β-gallium(III) oxide in C2/m, (Ca_Ga–Fe_Ga) defect complex, charge -1, spin 5/2, on the Ga site with 6 O at a mean 2.00 Å and the Ga site with 6 O at a mean 2.00 Å, about C1 symmetry, nucleus: O with 2 Ga at 1.83 to 1.97 Å, 1 Fe at 2.07 Å and 1 Ca at 2.31 Å, 2.07 Å from the atom with the most spin by DD-PBE0 on HSE06 geometries → isotropic ¹⁷O hyperfine coupling a -11.4 MHz, axial ¹⁷O hyperfine coupling b (A∥ = a + 2b) -2.38 MHz, quadrupole coupling eQVzz/h of ¹⁷O 4.24 MHz, net spin on the atom (in its Voronoi cell) 0.085 electrons
Ir(CH3NC(CH3)NCH2)(CO)2 adsorbed on Ir(111) precovered with 6.2 CN per nm², surface cell area 1.61 nm² by rev-vdW-DF2 (remark: this method missed its lab check on clean surfaces; the layer rearranges into a higher form than its reference, and a lower one may exist; the search may have missed a lower arrangement of the layer; it binds differently on the clean surface) → change in adsorption energy from the clean surface (positive if weaker) 0.71 eV
fluorinated α-Al2O3(0001) with 10.2×10¹⁴ F/cm², ligand transfer F* + SiCl4 → Cl* + SiFCl3, which hands Cl to a top Al atom (originally bonded to 2 O and 2 F; already with 1 Cl in place of as many F), 1.37 nm² surface cell by HSE06-D3(BJ)//r2SCAN+rVV10 (remark: r2SCAN+rVV10 missed its lab check on barriers; a lower path may exist; other bonds change too; the product has a lower form; the starting surface has a lower form) → overall barrier (largest rise from any state to a later one, desorption included) 2.47 eV
tetragonal (P42/nmc) HfO2 with Ba on 6.25% of the cation sites and compensating vacancies on 3.12% of the O sites, clamped to the polar phase's (001) plane at -2% biaxial strain, in its own lowest orientation, one quasi-random Hf30Ba2O62 cell by DFT-r2SCAN (remark: not checked against measurements; the tetragonal cell is distorted, and is tetragonal only on average) → shortest edge of the pseudocubic cell 4.929 Å, middle edge of the pseudocubic cell 5.189 Å, longest edge of the pseudocubic cell 5.256 Å
CH3C(O)2CHCO adsorbed on Rh(100) by optB88-vdW//rev-vdW-DF2 (remark: the same calculation in rev-vdW-DF2 missed its lab check) → formation energy (against CH4(g), H2O(g) and H2(g)) 3.97 eV
c(4×4)β reconstruction of clean AlAs(001), reaction AsH2C(CH3)3(g) → AsHC(CH3)3* + H* (dissociative adsorption) at the two atoms of one dimer (bare As and bare As), middle dimer in its block, cell area 1.28 nm² by RPBE//r2SCAN+rVV10 (remark: not checked against measurements) → adsorption energy before reaction (negative if bound) 0.26 eV, reaction energy (from the separated reactants to the product, at the best site found) 0.17 eV
amorphous ternary oxide containing gallium and zinc in a mole ratio of 1 to 2, Zn atom (with a share of the trapped electrons; neighbours O at 1.97, 2.06 and 2.23 Å; nearest metal Ga at 2.57 Å; 3.48 Å from the defect) at an O vacancy holding one H (charge -1; as H on metal; the missing O was bonded to 1 Ga and 3 Zn; nearest metals Zn at 1.8 Å, Zn at 1.9 Å, Ga at 2.3 Å, Zn at 2.4 Å and Zn at 3.3 Å) by LAK on r2SCAN geometries (remark: such values missed their lab check; a learned potential made the glass; metals trap two of the electrons, and in HSE06 such forms are almost never as stable as charge +1; includes a lasting rearrangement of the glass; the sign means little, as η is near 1) → quadrupole coupling C_Q of ⁶⁷Zn 21.9 MHz, field-gradient asymmetry η 0.99
S at the Ru(0001)/N-terminated WC-type TaN(0001) coincidence interface, substitution at the most open Ru site, coverage one solute per 1.01 nm², 16 and 13 surface cells matched, relative rotation 13.9°, TaN strained 2.2% and 2.2% by DFT-r2SCAN (remark: not checked against measurements; an idealized interface, with no sites tried inside the TaN) → segregation energy from a substitutional site in bulk Ru (negative if bound) -0.25 eV
a-InGaZnO (In:Ga:Zn = 10:1:1), O atom (neighbours In at 2.00 Å (which has 5 O), In at 2.09 Å (5 O), In at 2.12 Å (6 O)), sample 7, generated by quenching, no defect introduced, smeared by 1 eV, energy axis anchored to the peak position measured for ZnO by r2SCAN with a full core hole (remark: not checked against measurements; a learned potential made the glass) → peak cross-section of the O K-edge absorption (1st of 4 peaks) 1.03 Mb, peak cross-section of the O K-edge absorption (2nd of 4 peaks) 0.61 Mb, peak cross-section of the O K-edge absorption (3rd of 4 peaks) 0.53 Mb, peak cross-section of the O K-edge absorption (4th of 4 peaks) 0.49 Mb
clean Si(001)-(2×1) surface, band of the twist of GeH2 bonded to two Ge (one mode per cell) at the reacting site after the step Ge2H6(g) → Ge2H5* + H* (at the two atoms of one dimer (bare Ge and bare Ge)), cell area 2.4 nm² by rev-vdW-DF2 (remark: not checked against measurements; the product may have lower forms) → infrared intensity (per cell, field normal to the surface) 0.6 km/mol
one substitutional Al at a first-layer N site on TiN(100), optimized geometry has Al off its nominal site by rev-vdW-DF2 (remark: this method missed its lab check on pure metals) → substitution energy (Al taken from solid Al, N returned to gaseous NH3 minus 3/2 H2) 2.86 eV
the reaction SiHCl3* → SiHCl2* + Cl* on Si-terminated tetragonal WSi2(112) precovered with 6.4 Br per nm², 1.24 nm² cell by harmonic transition-state theory on r2SCAN+rVV10//rev-vdW-DF2 (remark: the same calculation in rev-vdW-DF2 missed its lab check on clean surfaces' barriers; the surface itself rearranges; the layer rearranges into a higher form than its reference, and a lower one may exist; the layer has a lower arrangement that the search missed; the barrier may be too high, as the path starts above the reactants' lowest state) → log10 of the backward rate constant in s⁻¹ (300 °C, per site at unit coverages) -4.2